Calculated properties

## Mo2WRuCN (space group C2)
SOGGA results
density of states within about 0.4 eV of the Fermi level: 0.635 states/eV per atom
energy of mixing from Mo3RuCN and W3RuCN in the Imm2 structure: 9.909 meV/atom

## Sc2Co3PtAg2 intermetallic (space group Fmmm)
DFT-r2SCAN results
density of states within about 0.4 eV of the Fermi level: 0.518 states/eV per atom
spin polarisation near the Fermi level: -52.06 %
highest zone-centre vibration of the computed cell: 272.4 cm⁻¹
largest spin moment on one atom: 1.526 μB

## TbMnCoSi2 (space group I-4m2)
DFT-r2SCAN results
density of states within about 0.4 eV of the Fermi level: 1.047 states/eV per atom
spin polarisation near the Fermi level: -47.20 %
largest spin moment on one atom: 5.892 μB

## Sc2C (space group Fd-3m), on the lattice of Hf2C
DFT-r2SCAN results
density of states within about 0.4 eV of the Fermi level: 0.617 states/eV per atom

## Mg3Y6Al2In intermetallic (space group Immm), [010]–[001] shear strain: +3%
r2SCAN+SOC results
density of states within about 0.4 eV of the Fermi level: 0.577 states/eV per atom

## Ba3Mn2S6 (space group I4/mmm)
optB88-vdW results
density of states within about 0.4 eV of the Fermi level: 0.334 states/eV per atom
spin polarisation near the Fermi level: 71.28 %
largest spin moment on one atom: 3.564 μB

## Zr6AuSn intermetallic (space group Pm-3)
DFT-PBEsol results
density of states within about 0.4 eV of the Fermi level: 0.829 states/eV per atom
shear modulus (Hill average): 64.71 GPa
Young's modulus (Hill average): 164.7 GPa
elastic constant C11: 235.9 GPa
elastic constant C12: 62.95 GPa
elastic constant C44: 53.21 GPa

## Ta4Zr intermetallic (space group P-1)
DFT (LDA) results
density of states within about 0.4 eV of the Fermi level: 1.389 states/eV per atom

## In5AlN4As2 (space group P3m1)
DFT-HSE06 results
density of states within about 0.4 eV of the Fermi level: 0.108 states/eV per atom

## Ta3P5 (space group Cmcm), +3% biaxial strain in the (010) plane, other dimensions held
DFT-r2SCAN results
density of states within about 0.4 eV of the Fermi level: 0.460 states/eV per atom
energy relative to the unstrained cell: 21.30 meV/atom
mean in-plane stress, positive in tension: 5.647 GPa

## BaAu2ZnIn intermetallic (space group F222)
DFT-PBEsol results
density of states within about 0.4 eV of the Fermi level: 0.528 states/eV per atom

## scandium niobium oxide Sc5Nb2O12 (space group C2/m), (100) biaxial strain, ε∥ = -1.5%, ε⊥ = 0
r2SCAN+D3(BJ) results
density of states within about 0.4 eV of the Fermi level: 0.056 states/eV per atom
energy relative to the unstrained cell: 6.858 meV/atom
mean in-plane stress, positive in tension: -6.661 GPa

## zirconium tantalum boride ZrTaB4 (space group P6/mmm), 2/2 superlattice
DFT-HSE06 results
density of states within about 0.4 eV of the Fermi level: 0.166 states/eV per atom

## La2YFe2RuSi6 (space group C2/m)
DFT-PBEsol results
density of states within about 0.4 eV of the Fermi level: 0.688 states/eV per atom
shear modulus (Hill average): 52.04 GPa
Young's modulus (Hill average): 137.7 GPa
highest zone-centre vibration of the computed cell: 414.7 cm⁻¹
energy of mixing from La2YFe3Si6 and La2YRu3Si6 in the C2/m structure: 0.473 meV/atom
Poisson's ratio (Hill average): 0.323

## cadmium manganese selenide Cd2MnSe3 (space group P63mc), fixed Cd2MnS3 cell
SOGGA results
density of states within about 0.4 eV of the Fermi level: 0.188 states/eV per atom
spin polarisation near the Fermi level: -49.85 %
largest spin moment on one atom: 4.087 μB

## Pt3TeS5 (space group Cm)
DFT (LDA) results
density of states within about 0.4 eV of the Fermi level: 0.230 states/eV per atom